First-principles data

Formula  Symmetry  Functional  Result
monoclinic ordered Ca2Mg0.5Zn0.5O3  C2/m  MACE-MPA-0 (machine-learned potential)  Hill shear modulus 60.72 GPa; polycrystalline Young's modulus (Hill) 155.5 GPa; highest Γ-point phonon frequency of the simulation cell 519.7 cm-1; ΔH_mix relative to Ca2ZnO3 (P-3m1) and Ca2MgO3 (P-3m1) -0.617 meV atom⁻¹; ν (Hill average) 0.280; isotropic aggregate V_P 7.246 km s⁻¹
trigonal ZrInNaF6  P312  r2SCAN  total (electronic + ionic) dielectric constant 13.4